With r2SCAN meta-GGA, we obtain for YNi<sub>4</sub>As<sub>2</sub> (P4<sub>2</sub>/mnm) a mass per unit volume of 8.10 g cm⁻³, a cohesion energy of 4.71 eV/atom and a N(E<sub>F</sub>) of 0.73 per eV per atom. Calculations on SrOs<sub>2</sub>B<sub>2</sub> (Fddd) with GGA-PBEsol yield a mass per unit volume of 10.72 g cm⁻³ and a N(E<sub>F</sub>) of 0.64 per eV per atom. Calculations on BaPd (Cmcm) with GGA-PBE yield a mass per unit volume of 6.49 g cm⁻³, an E<sub>compound</sub> − E<sub>competing</sub> phases of 6 meV/atom, a cohesion energy of 3.36 eV/atom and a N(E<sub>F</sub>) of 0.17 per eV per atom. Calculations on CuAcO2 (Pnma, No. 62) with r2SCAN+rVV10 yield a mass per unit volume of 7.48 g cm⁻³ and a cohesion energy of 5.89 eV/atom. Experiment gives NbN (NaCl type, Fm-3m) a cohesive energy of 7.405 eV per atom. Experiment gives NbN (phase not stated) a density of 8.4 g/cm³ (298 K). Calculations on epsilon-niobium(III) nitride with r2SCAN meta-GGA yield a mass per unit volume of 8.21 g cm⁻³, an E<sub>compound</sub> − E<sub>competing</sub> phases of 246 meV/atom, a cohesion energy of 6.70 eV/atom and a N(E<sub>F</sub>) of 0.57 per eV per atom. Calculations on Na6Li2Ti7O18 (C2221) with r2SCAN meta-GGA yield a mass per unit volume of 3.43 g cm⁻³, an E<sub>compound</sub> − E<sub>competing</sub> phases of 28 meV/atom and a cohesion energy of 5.71 eV/atom. In experiments on Ca3Al2Si3O12 (Ia-3d), the density is 3.53 g/cm³ (garnet (grossularite), natural mineral, specific gravity). With r2SCAN+rVV10, we obtain for grossular (Ca<sub>3</sub>Al<sub>2</sub>Si<sub>3</sub>O<sub>12</sub>) a mass per unit volume of 3.63 g cm⁻³, an E<sub>compound</sub> − E<sub>competing</sub> phases of -43 meV/atom and a cohesion energy of 6.51 eV/atom. Calculations on Ta<sub>3</sub>BeB<sub>5</sub> (R32) with r2SCAN meta-GGA yield a mass per unit volume of 11.99 g cm⁻³, an E<sub>compound</sub> − E<sub>competing</sub> phases of 19 meV/atom, a cohesion energy of 7.24 eV/atom and a N(E<sub>F</sub>) of 0.20 per eV per atom. Calculations on RbGe<sub>2</sub>F<sub>5</sub> (Ima2) with r2SCAN+rVV10 yield a mass per unit volume of 3.52 g cm⁻³, an E<sub>compound</sub> − E<sub>competing</sub> phases of 113 meV/atom and a cohesion energy of 4.11 eV/atom. Calculations on TaNbO<sub>2</sub>N<sub>2</sub> (P-1) with r2SCAN+rVV10 yield a mass per unit volume of 8.70 g cm⁻³, an E<sub>compound</sub> − E<sub>competing</sub> phases of 0 meV/atom and a cohesion energy of 7.22 eV/atom. With r2SCAN+rVV10, we obtain for Cs<sub>2</sub>Pt<sub>5</sub>GaP<sub>2</sub> (I4/mmm) (spin polarization neglected) a mass per unit volume of 9.10 g cm⁻³, a cohesion energy of 4.83 eV/atom and a N(E<sub>F</sub>) of 0.266 per eV per atom. Calculations on RbSmO<sub>2</sub> (R-3m) with r2SCAN meta-GGA yield a mass per unit volume of 6.10 g cm⁻³ and an E<sub>compound</sub> − E<sub>competing</sub> phases of -111 meV/atom. With r2SCAN+U, we obtain for CrMoO<sub>6</sub> (Imm2) a mass per unit volume of 3.27 g cm⁻³. With r2SCAN meta-GGA, we obtain for ZrAl3-type Pd<sub>3</sub>Tl a mass per unit volume of 13.16 g cm⁻³, an E<sub>compound</sub> − E<sub>competing</sub> phases of -30 meV/atom, a cohesion energy of 3.84 eV/atom and a N(E<sub>F</sub>) of 0.20 per eV per atom. With GGA-PBE, we obtain for orthorhombic copper diselenide a mass per unit volume of 6.13 g cm⁻³, an E<sub>compound</sub> − E<sub>competing</sub> phases of 2 meV/atom, a cohesion energy of 3.01 eV/atom and a N(E<sub>F</sub>) of 0.51 per eV per atom. Calculations on Ba<sub>2</sub>Ir (Cmcm) with GGA-PBE yield a mass per unit volume of 6.29 g cm⁻³, a cohesion energy of 3.83 eV/atom and a N(E<sub>F</sub>) of 1.18 per eV per atom. With r2SCAN meta-GGA, we obtain for LiAlSe2 (Pna21) a mass per unit volume of 3.42 g cm⁻³, an E<sub>compound</sub> − E<sub>competing</sub> phases of -101 meV/atom and a cohesion energy of 3.82 eV/atom. Calculations on ThCBr (C2/m) with r2SCAN+D4 yield a mass per unit volume of 7.54 g cm⁻³, an E<sub>compound</sub> − E<sub>competing</sub> phases of -82 meV/atom and a N(E<sub>F</sub>) of 0.39 per eV per atom. With r2SCAN+rVV10, we obtain for KZnSb (P-6m2) a mass per unit volume of 4.07 g cm⁻³, an E<sub>compound</sub> − E<sub>competing</sub> phases of 13 meV/atom and a cohesion energy of 2.29 eV/atom. With r2SCAN meta-GGA, we obtain for ScAlCO (P63mc) a mass per unit volume of 3.58 g cm⁻³, an E<sub>compound</sub> − E<sub>competing</sub> phases of -36 meV/atom and a cohesion energy of 6.45 eV/atom. When In2TiO5 (Pnma) is measured, the density is 6.25 g/cm³ (measured density). With r2SCAN meta-GGA, we obtain for indium titanate (C2/m) a mass per unit volume of 6.20 g cm⁻³, an E<sub>compound</sub> − E<sub>competing</sub> phases of 17 meV/atom and a cohesion energy of 5.35 eV/atom. With vdW-DF-cx, we obtain for disodium hexachloropalladate (P-31m) a mass per unit volume of 2.53 g cm⁻³ and an E<sub>compound</sub> − E<sub>competing</sub> phases of 35 meV/atom. With r2SCAN+U, we obtain for Ba<sub>2</sub>FeO<sub>4</sub> (I4/mmm) a mass per unit volume of 6.22 g cm⁻³, an E<sub>compound</sub> − E<sub>competing</sub> phases of -30 meV/atom and a N(E<sub>F</sub>) of 0.08 per eV per atom. With r2SCAN+rVV10, we obtain for PbTi<sub>2</sub>SnO<sub>6</sub> (C2/m) a mass per unit volume of 6.03 g cm⁻³, an E<sub>compound</sub> − E<sub>competing</sub> phases of 41 meV/atom and a cohesion energy of 5.92 eV/atom.